[r²SCAN+D3(BJ)] Nb1 O10 Sb1 Ta2 [Amm2] (remark: doubtful): me* = 1.45 m_0
[GLLB-SC] Ba2ZrPbO6 [P4/mmm], +3% uniaxial strain along [001], other dimensions held: me* = 0.24 m_0
[PBEsol+U] TaVO5 [Pmn21], on the lattice of TaNbO5: me* = 3.30 m_0
[GFN1-xTB (tight binding)] willemite-II Si3N4 [I-43d], under biaxial strain of -1% in the (111) plane: me* = 0.67 m_0 [measured: Si3N4 (amorphous): electron mass = 0.5 m_e (film, approximate value)]